Calculated properties

Ti₂Rh₅Al (Pbam) / DFT (r2SCAN) / elastic constant (C44): 139 GPa / elastic constant (C55): 146 GPa / elastic constant (C66): 73.1 GPa
Y₆Sb₂Te₃Se (C2/m) / r²SCAN+rVV10 / elastic constant (C44): 72.9 GPa / elastic constant (C55): 31.4 GPa / elastic constant (C66): 25.3 GPa / elastic constant (C15): 20.3 GPa / elastic constant (C25): -10.7 GPa / elastic constant (C35): -8.7 GPa
YIrSi₃ (I4mm) / DFT (r2SCAN) / nearest neighbours (Ir–Si): 2.32 Å / nearest neighbours (Y–Si): 3.06 Å
Ag5VS4Br2 (Amm2) / DFT (r2SCAN) / field gradient Vzz (V): -0.45 ×10²¹ V/m² / field gradient's asymmetry (V): 0.89 / quadrupole coupling size (V): 0.568 MHz / highest NQR line (V): 0.111 MHz / field gradient Vzz (Br): -13.5 ×10²¹ V/m² / field gradient's asymmetry (Br): 0.59